Computed values

r2SCAN gives FeU₂S₅ in C2/c (T = 600 K) a cubic forces at classical thermal displacements percent of harmonic of 24, a four phonon percent of heat carrying phonons scattering of 9 and a tunnelling percent of conductivity of 23.

r2SCAN predicts that RbCuHfSe₂S in Cmcm has a rms displacement along one axis at 0 K (Rb) of 0.053 Å, a rms displacement along one axis at 0 K (Cu) of 0.052 Å, a rms displacement along one axis at 0 K (Hf) of 0.036 Å, a rms displacement along one axis at 0 K (Se) of 0.042 Å and a rms displacement along one axis at 0 K (S) of 0.050 Å.

HSE06 gives Ag₂MgFeF₇ weberite an electronic permittivity of 2.50, a refractive index of 1.58, a birefringence of 0.016, a reflectance below the gap of 0.051 and an electronic polarisability of 11.5 Å³ per formula unit.

r2SCAN gives LaCuGa₃ in I4mm a plasma energy of 4.7 eV, a root mean square Fermi speed of 0.72 ×10⁶ m/s, a states of both spins at Fermi level of 0.31 per eV per atom, an electron phonon coupling lambda of 0.40, a transport electron phonon coupling of 0.39 and a phonon energy below which half of the transport coupling lies of 13 meV.

HSE06 with spin–orbit coupling predicts that electrons in CuGeON in Pmc21 has a highest power factor over relaxation time (with a coefficient of at least 100 microvolt per K, 300 K) of 3.0 ×10¹⁰ W/(m K² s), a highest power factor over relaxation time (with a coefficient of at least 100 microvolt per K, 600 K) of 10 ×10¹⁰ W/(m K² s) and a highest power factor over relaxation time (with a coefficient of at least 100 microvolt per K, 900 K) of 37 ×10¹⁰ W/(m K² s).

r2SCAN and r2SCAN+rVV10 gives ScInS3 in P21/m a static dielectric constant of 15.2.

r2SCAN+U and HSE06 gives Sr₆Co₅O₁₅ in C2 a highest polar longitudinal frequency of 671 cm-1.

r2SCAN predicts that Ba₂In₂O₅ in C2/m (remark: without LO-TO splitting) has a highest zone-center phonon of 586 cm⁻¹.

r2SCAN+rVV10 and HSE06 gives K2MnSe2 in Ibam a highest polar longitudinal frequency of 244 cm-1.

HSE06 with spin–orbit coupling gives conduction-band electrons in ZnIn₂SnO₆ in R3 a Seebeck coefficient at 300 K (doping 1e+18 per cm³) of -301 μV/K, a Seebeck coefficient at 300 K (doping 1e+19 per cm³) of -126 μV/K and a Seebeck coefficient at 300 K (doping 1e+20 per cm³) of -32 μV/K.

r2SCAN gives YAlGeO₅ in Pbam (T = 300 K) a median free path (heat carriers) of 68 nm, a median speed (heat carriers) of 4.1 km/s and a median lifetime (heat carriers) of 12 ps.

r2SCAN predicts that ZrPd₂Si₂ in I4/mmm has an electron phonon coupling lambda of 0.53, a three lowest branches share of lambda of 45 %, a superconducting temperature of 1.4 K, a superconducting temperature anisotropic of 1.6 K, a superconducting temperature by McMillan's formula of 1.6 K and a superconducting temperature by Allen and Dynes formula of 1.6 K.

r2SCAN predicts that Cu2CdSiS4 in Pmn21 has an elastic constant (C44) of 25.9 GPa, an elastic constant (C55) of 27.3 GPa and an elastic constant (C66) of 28.5 GPa.

r2SCAN predicts that La₂BiO₅ in C2 has a volume of 16.9 Å³ per atom.

r2SCAN gives Si 2p core-level photoemission in Ni₃PtSi₄ in P2₁/m (reference: silicon, in space group 227) a binding energy from the Fermi level of 99.54 eV, a binding energy shift of 0.75 eV, an initial state part of the shift of 1.12 eV and a screening part of the shift of -0.38 eV.

r2SCAN+U predicts that Mg₂FeTaO₆ in R3 has a highest phonon frequency of 802 cm-1, a highest longitudinal phonon frequency at gamma of 801 cm-1, a mean phonon frequency of 381 cm-1, a Debye temperature of the mean phonon frequency of 731 K, a widest phonon gap of 70 cm-1 and a zero point energy of 70.8 meV/atom.

r2SCAN gives Nb₄N₅ in I4/m (remark: without LO-TO splitting) a highest zone-center phonon of 650 cm⁻¹.

r2SCAN predicts that hexagonal La₂O₃ in P3̄m1 has a computed least direct gap of 4.35 eV. As measured, La2O3 (C-form, Ia-3) has an optical gap of 5.6 eV (film, onset of strong absorption, UV absorption edge).

r2SCAN predicts that MnTa2Se4 in C2/m has a rms displacement along one axis at 298 K (Mn) of 0.110 Å, a rms displacement along one axis at 298 K (Ta) of 0.069 Å and a rms displacement along one axis at 298 K (Se) of 0.076 Å.

r2SCAN predicts that Rb₂ThF₆ in P6̄2m (remark: signs depend on the cell's orientation) has an ions' part of the Pockels coefficient (r11) of 0.75 pm/V.

r2SCAN predicts that Zn₄O₃S in I4̄2m (remark: signs depend on the cell's orientation) has an ions' part of the Pockels coefficient (r63) of -0.22 pm/V and an ions' part of the Pockels coefficient (r41) of -0.27 pm/V.

r2SCAN predicts that Sc₃SiSe₂ in C2/c has a resistivity rise at 300 K of 0.39 % per K, a resistivity at 77 K of 2.2 μΩ cm, a resistivity of 8nm wire along best of three axes at 300 K of 46 μΩ cm, a current weighted mean free path at 300 K of 11 nm, a Drude lifetime at 300 K of 17 fs and an electronic thermal conductivity by Wiedemann Franz at 300 K of 36 W/(m K).

r2SCAN predicts that SrP₂O₆ in P2₁/c has a rms displacement along one axis at 298 K (Sr) of 0.096 Å, a rms displacement along one axis at 298 K (P) of 0.090 Å and a rms displacement along one axis at 298 K (O) of 0.116 Å.

r2SCAN and r2SCAN+rVV10 gives CsCu2Sc3Te6 in C2/m a highest polar longitudinal frequency of 265 cm-1.

r2SCAN gives CuPdF₄ in P2₁/c a magnetic moment of 0.17 μB per atom.

r2SCAN predicts that Co4MnS8 in C2/m (at 600 K) has a frequency below which heat is carried in 100 nm grains (50%) of 88 cm-1 and a frequency below which heat is carried in 100 nm grains (90%) of 172 cm-1.

r2SCAN+U predicts that Ni₂Mn₃O₈ in C2/m has a vibrational free energy (50 K) of 78 meV/atom, a vibrational free energy (100 K) of 77 meV/atom, a vibrational free energy (200 K) of 71 meV/atom, a vibrational free energy (298 K) of 60 meV/atom, a vibrational free energy (600 K) of -10 meV/atom and a vibrational free energy (1000 K) of -157 meV/atom.

PBEsol with spin–orbit coupling predicts that BaIr2B2 in I4/mmm has a resistivity rise at 300 K of 0.42 % per K, a resistivity at 77 K of 3.1 μΩ cm, a resistivity of 8nm wire along best of three axes at 300 K of 43 μΩ cm, a current weighted mean free path at 300 K of 12 nm, a Drude lifetime at 300 K of 19 fs and an electronic thermal conductivity by Wiedemann Franz at 300 K of 29 W/(m K).

HSE06 with spin–orbit coupling predicts that AgZn₂GaSe₄ in Pm has a undoped Seebeck coefficient (300 K) of -537 μV/K, a undoped Seebeck coefficient (600 K) of -304 μV/K and a undoped Seebeck coefficient (900 K) of -221 μV/K.

HSE06 with spin–orbit coupling gives chalcopyrite InGaSb₂ a undoped carriers of each sign (300 K) of 4.6e+14 per cm³, a undoped carriers of each sign (600 K) of 6.8e+16 per cm³ and a undoped carriers of each sign (900 K) of 5.7e+17 per cm³.

r2SCAN predicts that ScGe in I4₁/amd has a resistivity at 300 K (a) of 48 μΩ cm and a resistivity at 300 K (c) of 100 μΩ cm.

r2SCAN+U and HSE06 gives Na₂Ni(SeO₄)₂·2H₂O in P1̄ a static dielectric constant of 6.8.